Computed values

When a (1 1 0)-oriented surface of PbNiTh in F4̄3m (13.9 Å film) is calculated with DFT (PBEsol), the surface energy per unit area is 1.42 J m-2. We ran DFT (r2SCAN) on Ge₂Sn₃SiC₆ in P1 (remark: doubtful: the cell and its end members may not have kept one structure) and found that its E_mix (ref. GeSi₂C₃ and GeSn₂C₃, both Cm) is 110.8 meV per atom. When Pd3Au3Ag3In4Sn2 in R3 is calculated with DFT (r2SCAN), the ρ_calc is 10.64 g/cc, the mean nearest-neighbour distance is 2.736 Å, the mean interatomic distance between tin and its 6 nearest neighbouring atoms is 2.908 Å and the mean interatomic distance between indium and its 6 nearest neighbouring atoms is 2.775 Å. We ran DFT (PBEsol) on a neutral As antisite on the P site (site 2 of 2) in Ga₇P₂As₅ in Cm (28-atom cell, from the pure elements) and found that its formation energy is 0.17 eV. When VZrHfTeSe₅ in P1 is calculated with r2SCAN+D3(BJ), the magnetic moment per atom is 0.13 μB/atom. When a neutral Ca-on-Ba antisite in BaCaCuBiO5 in P4mm (36-atom cell, from the pure elements) is calculated with r2SCAN+rVV10, the formation energy is 0.36 eV. We ran DFT (r2SCAN) on InSc₇N₈ in Pmmm and found that its lattice parameter along the a axis is 3.199 Å, its cell length b is 4.520 Å and its c is 12.77 Å. We ran DFT (PBEsol) on a neutral Ti antisite on the Mo site in MoTi₅C₄Si₂ in P3m1 (48-atom cell, from the pure elements) (remark: doubtful) and found that its formation energy is -1.13 eV. When a neutral Ni-site vacancy (site 2 of 2) in Ni₆TaHf in P6̄m2 (24-atom cell, from the pure elements) is calculated with r2SCAN-L (remark: doubtful: it includes the strain energy of another functional's geometry), the formation energy is 1.68 eV. We ran HSEsol+SOC on a (0 1 0)-oriented surface of Al₂In₃As₄Sb in Imm2 (8.5 Å film) and found that its theoretical band gap is 1.24 eV. We ran DFT (PBEsol) on Zn₂CsBO₃Cl₂ in R32 and found that its isotropic shear modulus μ (Hill approximation) is 13.55 GPa, its VRH-averaged elastic modulus E is 36.06 GPa, its elastic stiffness c11 is 90.92 GPa, its elastic stiffness c12 is 39.07 GPa, its elastic stiffness c13 is 21.87 GPa and its elastic stiffness c33 is 30.55 GPa. We ran DFT (r2SCAN) on Au on the Ru site in Ru₁₂W in Im3̄ (1 in 24) and found that its electronic DOS in a window of about ±0.4 eV centered on the Fermi energy is 1.051 states/eV per atom.